Cs2Hg2CdSiTe6 [C2/c], temperature: 300
functional: Boltzmann equation in PET-MAD, on a structure that the potential relaxed and DFT didn't
mean width of the phonons, as a share of their frequency, at 300 K by the Boltzmann equation in a learned potential: 10.04 %

CdInTeBr [R3m], temperature: 300
functional: Boltzmann equation in PET-OMat, on a structure that the potential relaxed and DFT didn't
mean width of the phonons, as a share of their frequency, at 300 K by the Boltzmann equation in a learned potential: 12.10 %

K5Cu3O4 [P21], temperature: 300
functional: Boltzmann equation in PET-MAD, on a structure that the potential relaxed and DFT didn't
mean width of the phonons, as a share of their frequency, at 300 K by the Boltzmann equation in a learned potential: 8.34 %

Cs3NaAl4O8 [P-1], temperature: 300
functional: Boltzmann equation in PET-MAD, on a structure that the potential relaxed and DFT didn't
mean width of the phonons, as a share of their frequency, at 300 K by the Boltzmann equation in a learned potential: 9.85 %

KTlTe [Pnma], temperature: 300
functional: Boltzmann equation in PET-MAD, on a structure that the potential relaxed and DFT didn't
mean width of the phonons, as a share of their frequency, at 300 K by the Boltzmann equation in a learned potential: 7.32 %

La4Se2SO8 [P-1], temperature: 300
functional: Boltzmann equation in PET-MAD, on a structure that the potential relaxed and DFT didn't
mean width of the phonons, as a share of their frequency, at 300 K by the Boltzmann equation in a learned potential: 14.18 %

AgNiVO4 [Pnma], temperature: 300
functional: Boltzmann equation in PET-OMat, on a structure that the potential relaxed and DFT didn't
mean width of the phonons, as a share of their frequency, at 300 K by the Boltzmann equation in a learned potential: 14.35 %

ZnV2O6 (zinc metavanadate) [C2/m], temperature: 300
functional: Boltzmann equation in PET-MAD, on a structure that the potential relaxed and DFT didn't
mean width of the phonons, as a share of their frequency, at 300 K by the Boltzmann equation in a learned potential: 12.80 %

Li3HTe [Pm-3m], temperature: 300
functional: Boltzmann equation in PET-MAD, on a structure that the potential relaxed and DFT didn't
mean width of the phonons, as a share of their frequency, at 300 K by the Boltzmann equation in a learned potential: 11.60 %

NdIrTe [F-43m], temperature: 300
functional: Boltzmann equation in PET-OMat, on a structure that the potential relaxed and DFT didn't
mean width of the phonons, as a share of their frequency, at 300 K by the Boltzmann equation in a learned potential: 19.76 %

TlCuO [R-3c], temperature: 300
functional: Boltzmann equation in PET-MAD, on a structure that the potential relaxed and DFT didn't
mean width of the phonons, as a share of their frequency, at 300 K by the Boltzmann equation in a learned potential: 22.00 %

LiGaGe2Si5As2 [P3m1], temperature: 300
functional: Boltzmann equation in PET-MAD, on a structure that the potential relaxed and DFT didn't
mean width of the phonons, as a share of their frequency, at 300 K by the Boltzmann equation in a learned potential: 0.56 %
share of the lattice thermal conductivity that is tunnelling between modes at 300 K by the Boltzmann equation in a learned potential: 0.72 %
share of the heat-carrying phonons' scattering that is by four-phonon collisions at 300 K by the Boltzmann equation in a learned potential: 7.9 %
free path beyond which half of the heat is carried at 300 K by the Boltzmann equation in a learned potential: 90.0 nm